Calculations on substitutional Sn on the Si site in alpha-silicon nitride (Wyckoff position 6c, coordinated by 4 N at an average distance of 1.74 Å) with r²SCAN yield a Bader charge of the Sn atom in charge state 0 of 2.24 e and a Bader charge of the Sn atom in charge state -2 of 1.23 e.
With r²SCAN, we obtain for Pt(i) diffusion in CoSi2 (cobalt disilicide) [#225] (remark: not checked against measurements) an Em (3D) of 3.17 eV and a highest saddle-point energy along the Pt diffusion path relative to bulk Pt of 2.59 eV.